With DFT-r2SCAN, we obtain for cleavage along a (111) plane doped with Mo at Al sites in cubic Al (space group #225) (3.63 Mo atoms/nm² (1 per 4 primitive surface cells), charge-neutral supercell, cleaved between atomic layers 2.30 Å apart) a traction (at a rigid opening of 2.2 Å) of 2.91 GPa.